DFT results

## ordered CaRh2Sb1.5As0.5 (P-4m2, #115)
r2SCAN results
ρ × λ (worst axis): 74.8 ×10⁻¹⁶ Ω m²

## Sr3Ca4Sn3N2 (Cmmm, #65)
r2SCAN results
ω_p: 1.33 eV
rms band velocity at the Fermi level: 3.63 ×10⁵ m/s
ρλ: 117 ×10⁻¹⁶ Ω m²
lowest free-carrier plasma energy: 0.78 eV
ħω_p (max): 1.68 eV
resistivity × MFP along the best axis: 75.8 ×10⁻¹⁶ Ω m²

## Sc3Mn4Ge4 (Immm, #71)
r2SCAN results
highest spin moment in any atom-centred sphere: 3.46 Bohr magnetons
energy of the lowest competing magnetic order relative to the lowest altermagnetic order: -49 meV per magnetic atom

## Y3AgSnS7 (P6_3, #173)
r2SCAN results
compression modulus: 58 GPa

## Ni2IrZn6 (P-3m1, #164)
r2SCAN results
ρ × λ (worst axis): 15.6 ×10⁻¹⁶ Ω m²

## ErOsB4 (Pbam, #55)
r2SCAN results
DOS at E_F: 0.13 per eV per atom

## Bi6ZrO8(PO4)2 (C2, #5)
r2SCAN results
average atomic basin volume of bismuth from Bader analysis: 18.9 Å^3
average atomic basin volume of zirconium from Bader analysis: 10.1 Å^3
average atomic basin volume of phosphorus from Bader analysis: 2.9 Å^3
average atomic basin volume of oxygen from Bader analysis: 14.3 Å^3

## C6H4BrN3O4 (P2_1/c, #14)
r2SCAN+rVV10 results
average atomic basin volume of carbon from Bader analysis: 9.3 Å^3
average atomic basin volume of hydrogen from Bader analysis: 4.0 Å^3
average atomic basin volume of oxygen from Bader analysis: 15.6 Å^3
average atomic basin volume of nitrogen from Bader analysis: 10.2 Å^3
average atomic basin volume of bromine from Bader analysis: 32.9 Å^3

## Y2Ni4Ga3 (Cmce, #64)
r2SCAN results
Y 4d PDOS per atom integrated over occupied states: 2.2
normalized first moment of the occupied Y 4d projected density of states about E_F: -2.66 eV
Ni 3d PDOS per atom integrated over occupied states: 8.9
normalized first moment of the occupied Ni 3d projected density of states about E_F: -2.00 eV
Ga 4s PDOS per atom integrated over occupied states: 1.2
normalized first moment of the occupied Ga 4s projected density of states about E_F: -7.07 eV

## C12H21NO3S (P2_1, #4)
r2SCAN+rVV10 results
crystallographic density D_x: 1.32 g/cc

## Y2IrAgC (P4/mmm, #123)
r2SCAN results
R(450 nm): 45 %
R(550 nm): 41 %
R(633 nm): 42 %
R(650 nm): 42 %

## Ni21InB20 (Pm-3m)
r2SCAN results
ω_p: 2.48 eV
rms band velocity at the Fermi level: 2.20 ×10⁵ m/s
ρλ: 18.7 ×10⁻¹⁶ Ω m²